Simulation summary

[r2SCAN] cubic In7Y (Fm-3m): incompressibility = 50 GPa